Compound & Space group & Theory & Result \\
\hline
BaZrWN4 & Pnma & r2SCAN meta-GGA & ΔH$_f$ -1.23 eV/atom \\
CaSn$_2$O$_4$ & Imma, no. 74 & r2SCAN meta-GGA & bulk modulus 77 GPa \\
Nb2V5MnSiB4 & I4cm & r2SCAN meta-GGA & largest atomic magnetic moment 1.36 Bohr magnetons; magnetisation μ$_{0M}$ 0.00 T; absolute DOS spin polarization at E$_F$ 0.00 %; FM stabilisation energy against the most favourable competing order -20.7 meV per magnetic atom \\
CuTiTeO$_5$ & P-1, no. 2 & r2SCAN+rVV10 & ρ 5.34 g/cc; ΔE vs. competing phases 79 meV atom⁻¹; cohesive energy of the solid 5.04 eV/atom \\